{"compound": "AgCuGe₄Hf₂", "space_group": "P4̄m2", "method": "PET-OMAD-S (machine-learned potential)", "energy of mixing from HfCuGe2 and HfAgGe2 in the P4/nmm structure [meV/atom]": 15.80}
{"compound": "lutetium disilicate (010)", "space_group": "P2₁/c", "system": "film 15.9 angstroms in thickness", "method": "PBEsol", "electron affinity [eV]": 2.7}
{"compound": "HfPo", "space_group": "P63/mmc", "system": "(11-20) surface, 3.7 Å film", "method": "r2SCAN+SOC", "remark": "doubtful: it includes the strain energy of another functional's geometry", "surface energy [J/m2]": 0.6}
{"compound": "Fe₂NiPt (101̄0)", "space_group": "R3̄m", "system": "film 5.3 angstroms in thickness", "method": "PBEsol", "density of states within about 0.2 eV of the Fermi level [states/eV per atom]": 1.072, "spin polarisation near the Fermi level [%]": -62.78, "largest spin moment on one atom [μB]": 2.972}